HfZrN2 in P4/mmm, #123 by PBEsol → lowest zone-center optical phonon frequency (negative if imaginary) 176.7 cm^-1, phonon-limited in-plane resistivity ρ_ab at 300 K 10.97 uOhm cm, phonon-limited electrical resistivity ρ_c at 300 K 10.93 uOhm cm, electron-phonon coupling constant λ 0.688, electron mean free path λ (300 K) 6.169 nm
InGa4As4Sb in R3m by PET-OMAD-S (machine-learned potential) → lowest zone-center optical phonon frequency (negative if imaginary) 28.97 cm^-1
L12 Fe3Ga, under +1.5% shear between [001] and [110] by PET-OMat-S (machine-learned potential) → lowest zone-center optical phonon frequency (negative if imaginary) 181.0 cm^-1
Li2CdSnBr6 in R3, #146, -0.75% (10-10) biaxial strain by r2SCAN → lowest zone-center optical phonon frequency (negative if imaginary) 51.01 cm^-1
Na2CaSnSTe3 in Cm, #8, under biaxial strain of +3% in the (100) plane, other dimensions fixed by PBEsol → lowest zone-center optical phonon frequency (negative if imaginary) 28.68 cm^-1
1T-NbTe2 in P-3m1, +2.25% uniaxial strain along [11-20] by vdW-DF2 → lowest zone-center optical phonon frequency (negative if imaginary) 94.57 cm^-1
Ti4Pt in R-3m, #166, using the V4Pt cell parameters by PBEsol → lowest zone-center optical phonon frequency (negative if imaginary) 182.7 cm^-1
InCuSe2 in R-3m by r2SCAN → lowest zone-center optical phonon frequency (negative if imaginary) 63.33 cm^-1